{"compound": "Bi2CrSe4Cl", "space_group": "C2/m", "method": "r²SCAN+rVV10", "volume per atom [Å3/atom]": 24.4}
{"compound": "CuC3N3H4Cl", "space_group": "P-1", "method": "r²SCAN+rVV10", "45 component of the elastic stiffness tensor in Voigt notation [GPa]": 1.9, "46 component of the elastic stiffness tensor in Voigt notation [GPa]": -3.1, "56 component of the elastic stiffness tensor in Voigt notation [GPa]": 3.8}
{"compound": "YAu5", "space_group": "P-62m", "method": "r²SCAN", "yttrium electric field gradient (Vzz) [×10²¹ V/m²]": -1.02, "η of the EFG at Y": 0.00}
{"compound": "ordered TiGe0.25Si0.75", "space_group": "P2_1/m", "method": "r²SCAN", "volume per atom [Å3/atom]": 15.0}
{"compound": "AuGaCr4S8", "space_group": "F-43m", "method": "r²SCAN", "B/G": 2.40, "longitudinal sound velocity vL [km s⁻¹]": 5.60, "shear wave velocity [km s⁻¹]": 2.90, "mean sound velocity vm [km s⁻¹]": 3.25, "θ_Debye [K]": 367, "minimum lattice thermal conductivity κ_min [W/m·K]": 0.92}
{"compound": "BaMoCl6", "space_group": "R-3", "method": "r²SCAN+U+rVV10", "formation energy per atom [eV per atom]": -1.72}
{"compound": "Fr2AmCl8", "space_group": "C2/m", "method": "r²SCAN+rVV10", "calculated band-gap energy [eV]": 0.89}
{"compound": "Na3ZrV2Se6", "space_group": "C2/m", "method": "r²SCAN", "hole effective mass along [010] [m0]": 2.0, "hole mass 15° off the a-axis [m0]": 2.4, "hole effective mass mh* at 15° from the (001) normal [m0]": 5.7}